Calculated properties

the reaction cyclo[C(O)CH2CH2CHCHCH2CH2CH]* → cyclo[C(O)CH2CH2CCHCH2CH2CH]* + H* on Pt(111)
functional: harmonic transition-state theory on RPBE//rev-vdW-DF2
log10 of the forward rate constant in s⁻¹ at 200 °C: 5.5
log10 of the forward rate constant in s⁻¹ at 300 °C: 6.8
log10 of the forward rate constant in s⁻¹ at 400 °C: 7.8
log10 of the site-normalized backward rate constant in s⁻¹ at unit coverages, 300 °C: 6.7

Ar diffusion along the Rh(111)/Al-terminated α-Al2O3(0001) coincidence interface, matched at 3:1 surface cells, rotated by 30°, Al2O3 strained by -2.2% and -2.2%
functional: r²SCAN
remark: this method missed its lab check; an idealized interface; the cell's two interfaces act on each other across the thin layer
energy of substitutional Ar above the most favourable Ar configuration there: 1.33 eV
substitutional argon–rhodium vacancy pair energy relative to the most stable argon state there: 0.00 eV

inward diffusion of F at the Ru/Si-terminated CsCl-type RuSi(110) surface, the most weakly bound atom of an adsorbed layer of 9.6 F atoms/nm² (7 per cell), with the others left on the surface, from its most stable site on the surface to that up to 2.15 Å deep
functional: r2SCAN+rVV10 + harmonic transition-state theory on rescaled rev-vdW-DF2 geometries and vibrations
remark: not checked against measurements; metastable, as a structure with another adatom moved lies lower; the saddle leads to a state with a displaced host atom
rate constant at 200 °C expressed as log₁₀(k/s⁻¹): -32.5
rate constant at 300 °C expressed as log₁₀(k/s⁻¹): -24.6
rate constant at 400 °C expressed as log₁₀(k/s⁻¹): -19.1

MoCl5 on an aminated monoclinic HfO2(001) slab with 3.8 bridging NH2 and 3.8 bridging OH per nm², coverage 0.95 per nm², intact
functional: HSE06-D3//r2SCAN+rVV10
remark: not checked against measurements; partly dissociated, with a bond stretched by over 18%; the surface is metastable, as it has a lower form
adsorption energy E_ads (negative = exothermic): -2.19 eV

otherwise H-passivated C(110) diamond surface, reaction H(g) + SiH2Cl* → SiH2* + HCl(g) (abstraction by a radical) at a surface C atom, a neighbouring C bears H, 1.07 nm² cell
functional: r2SCAN+rVV10
remark: this method missed its lab check on barriers
forward reaction barrier from the adsorbed state: 0.36 eV
ETS − E(separated reactants): 0.26 eV
ΔE‡_rev (adsorbed products): 0.48 eV
overall reaction barrier, maximum energy rise from any state to a subsequent state, including product desorption: 0.36 eV

Rh at the coincidence interface of Cu(111) with Ru(0001), one solute atom per 0.72 nm², matched at 13:12 surface cells, rotated by 16.1°, Ru strained by -2.7% and -2.7%
functional: RPBE
remark: the same calculation in r2SCAN missed its lab check; an idealized interface, with no sites tried inside the Ru; the conductor would break within itself first
ΔW_sep per solute atom (Rice-Wang), solute on the Ru fracture surface, negative for embrittlement: 0.77 eV

lone Br atom on free-standing monolayer h-BN with one B vacancy whose 3 bordering atoms are exchanged for O
functional: r2SCAN+rVV10
remark: r2SCAN+rVV10 missed the one such barrier measured; bonds of the sheet break open; the atom probably desorbs more easily than it passes
energy barrier for passing through the sheet from the landing site: 4.88 eV

amorphous In-Ga-Zn oxide (In:Ga:Zn = 1:4:1), O atom (bonded to 2 Ga and 1 Zn at 1.84 to 1.96 Å), defect-free, quenched sample 7
functional: r²SCAN
remark: such values missed their lab check; a learned potential made the glass; the sign means little, as η is near 1
¹⁷O quadrupolar coupling constant C_Q: 3.49 MHz
EFG asymmetry parameter η: 0.99

cadmium(II) telluride, chlorine-phosphorus pair (Cl_Te–P_Te), charge 0
functional: r²SCAN
⟨q_Bader⟩ over 2 Te atoms at 6.0 Å from the defect centre: -0.59 e
⟨q_Bader⟩ over 3 Te atoms at 6.1 Å from the defect centre: -0.60 e
atoms-in-molecules (AIM) charge of one tellurium atom 6.9 Å from the defect's center: -0.59 e
atoms-in-molecules (AIM) charge of one tellurium atom 7.0 Å from the defect's center: -0.60 e

Si-site Sb at the coincidence heterointerface of NiSi2(111) and cubic (3C) SiC(111) with both surfaces terminated by Si, one solute atom per 1.13 nm², matched at 9:13 surface cells, rotated by 13.9°, SiC strained by 2.9% and 2.9%
functional: RPBE
remark: the same calculation in r2SCAN missed its lab check; an idealized interface, with no sites tried inside the SiC; the conductor would break within itself first; includes a transfer of charge that parted faces wouldn't have
effect of solute on work of separation, per solute atom, Rice-Wang (positive = cohesion-enhancing, negative = embrittling), SiC-side fracture surface carrying the solute: -2.67 eV

gaseous TaCl3(NMe2), name: trichloro(dimethylamido)tantalum
functional: CCSD(T)//ωB97X-D3(BJ)
remark: not checked against measurements; a ground state's spin is unsure
adiabatic electron affinity (EA_a): 1.16 eV
anion vertical electron detachment energy (VEDE): 1.72 eV

alpha-quartz silicon dioxide, germanium-hafnium pair (Ge_Si–Hf_Si), charge -1, spin 1/2, about C1 symmetry, nucleus: Ge with 4 O at 1.79 to 1.96 Å, part of the defect and with the most spin
functional: r2SCAN on HSE06 geometries
remark: a lower, rearranged state exists; the isotropic part lacks core polarization
⁷³Ge isotropic HF parameter a: -769 MHz
⁷³Ge anisotropic hf coupling A_aniso (A∥ = A_iso + 2A_aniso): -16.4 MHz